First-principles data

Q: What does r2SCAN meta-GGA give for interstitial N next to interstitial N in 4H-SiC in P63mc (in its lowest form at each charge) (remark: not checked against measurements)?
A: The defect relaxation volume in charge state -2 at E_F = E_VBM is 19.4 Å3, the relaxation volume in charge state -2 with the Fermi level at the conduction band minimum is 18.7 Å3, the strain derivative of the defect formation energy, dE_f/dε, for biaxial tension in the (001) plane, q = -2, E_F at the VBM is -391 meV/%, the lowest slope of formation energy vs. tensile strain among defect orientations, uniaxial stress along [100], charge -2, Fermi level at the valence band maximum is -195 meV/% and the formation energy change per unit tensile strain under [100] uniaxial stress, highest value over orientations, q = -2, E_F at the valence band maximum is -78 meV/%.

Q: What does DD-r2SCAN give for a defect pair of substitutional Al and substitutional Au (Al_Si–Au_Si) in diamond cubic Si (ground-state structure at each charge state q)?
A: The defect relaxation volume in charge state -1 at E_F = E_VBM is 6.8 Å3, the relaxation volume in charge state -1 with the Fermi level at the conduction band minimum is 9.6 Å3, the minimum dE_f/dε over defect orientations for biaxial tensile strain in the (001) plane, q = -1, E_F at the VBM is -97 meV/%, the maximum dE_f/dε over defect orientations for biaxial tensile strain in the (001) plane, q = -1, E_F at the VBM is -31 meV/%, the lowest slope of formation energy vs. tensile strain among defect orientations, uniaxial stress along [110], charge -1, Fermi level at the valence band maximum is -124 meV/% and the formation energy change per unit tensile strain under [110] uniaxial stress, highest value over orientations, q = -1, E_F at the valence band maximum is 33 meV/%.

Task: estimate the HSE06 hybrid DFT result for a defect pair of Hf on the Al site and Mg on the Al site (Hf_Al–Mg_Al) in θ-Al2O3 in C2/m (ground-state structure at each charge state q) (remark: not checked against measurements).
Answer: defect relaxation volume in charge state +1 at E_F = E_VBM 17.1 Å3 and relaxation volume in charge state +1 with the Fermi level at the conduction band minimum 24.4 Å3

Q: What does r2SCAN meta-GGA give for a defect pair of Ba on the Hf site and Ti on the Hf site (Ba_Hf–Ti_Hf) in monoclinic HfO2 (ground-state structure at each charge state q) (remark: not checked against measurements)?
A: The defect relaxation volume in charge state -3 at E_F = E_VBM is 22.5 Å3 and the relaxation volume in charge state -3 with the Fermi level at the conduction band minimum is 19.9 Å3.

Q: What does HSE06 hybrid DFT give for a defect pair of S on the N site and Sc on the Al site (S_N–Sc_Al) in wurtzite AlN (ground-state structure at each charge state q) (remark: not checked against measurements)?
A: The defect relaxation volume in charge state +1 at E_F = E_VBM is 18.6 Å3, the relaxation volume in charge state +1 with the Fermi level at the conduction band minimum is 25.6 Å3, the strain derivative of the defect formation energy, dE_f/dε, for biaxial tension in the (001) plane, q = +1, E_F at the VBM is -366 meV/% and the slope of defect formation energy vs. tensile strain, uniaxial stress along [100], charge +1, Fermi level at the valence band edge is -130 meV/%.